First-principles data

- (110)-oriented Ga1 Hf1 Sc2 surface [P4/mmm], 4.5-Å-thick slab: MS-PBEl DOS near EF (about ±0.2 eV) 0.971 states/eV per atom
- Co1 Ni5 Pt1 [R3m]: PET-OMat-S (machine-learned potential) minimum optical phonon frequency ω_min at the Γ point (imaginary modes negative) 51.24 cm-1
- (11-20)-oriented ordered Mg0.4Zn0.6S0.2Te0.8 surface [R3m], 8.6-Å-thick slab: r2SCAN mean nearest-neighbour distance 2.543 Å, separation of the film's two opposite outermost atomic planes 7.349 Å, minimum nearest-neighbour distance 2.364 Å
- La4SbP2Se [P2/m], neutral P interstitial, 32-atom cell: r2SCAN largest host-atom relaxation distance 0.260 Å
- ordered Ga0.75Al0.25Sb [C2221], In_{Al}, site fraction 1/4: mBEEF (remark: doubtful: it includes the strain energy of another functional's geometry) energy of substitution 0.28 eV
- (110)-oriented At2 Bi3 Li1 O4 surface [Amm2], 5.9-Å-thick slab: r²SCAN+D3(BJ) specific surface energy 0.63 J m-2
- SnTe2 [P-3m1], neutral Sn-on-Te antisite, 27-atom cell: r²SCAN+D3(BJ) mean outward relaxation of the nearest neighbours around the defect -0.053 Å, largest host-atom relaxation distance 0.109 Å
- Ir7 Zn1 [Fm-3m], neutral Ir_{Zn}, 32-site supercell: r²SCAN+SOC (remark: doubtful) DOS near EF (about ±0.4 eV) 0.840 states/eV per atom